We ran DFT-r2SCAN on Sc5CAs2 (Pbam) and found that its electrons per atom (filled shells, Sc 3d) is 1.9, its band centre from the Fermi level (filled shells, Sc 3d) is -2.02 eV, its electrons per atom (filled shells, C 2p) is 3.4, its band centre from the Fermi level (filled shells, C 2p) is -2.66 eV, its electrons per atom (filled shells, As 4s) is 1.5 and its band centre from the Fermi level (filled shells, As 4s) is -11.70 eV.
We ran r2SCAN+U on Sr2La6Cu7FeO20 (Pm) and found that its electrons per atom (filled shells, Fe 3d) is 5.7, its band centre from the valence band top (filled shells, Fe 3d) is -5.93 eV, its electrons per atom (filled shells, O 2p) is 5.0 and its band centre from the valence band top (filled shells, O 2p) is -2.91 eV.